LAK on r2SCAN geometries predicts that an In atom (bonded to 5 O at 2.08 to 2.17 Å) in a-In–Ga–Zn–O with cation ratio In:Ga:Zn = 2:2:1 (defect-free, quenched sample 6) (remark: such values missed their lab check, which had only other elements; a learned potential made the glass) has a C_Q(¹¹⁵In) of 174 MHz.

HISS gives a regular Si-N bond near the interface of Si2N2O on Si(001) (2.2 Å into the amorphous Si2N2O from interface 1, total charge 0, reaction: Si-N + H2 → Si-H + H-N) (remark: one path at one site in one model; not checked against measurements) an IS energy referenced to the separated reactants, neutral site and gas-phase H<sub>2</sub> of 0.74 eV, an E<sub>TS</sub> − E(site⁰) − E(H<sub>2</sub>, gas) of 1.64 eV and a FS energy referenced to the separated reactants, neutral site and gas-phase H<sub>2</sub> of -0.29 eV.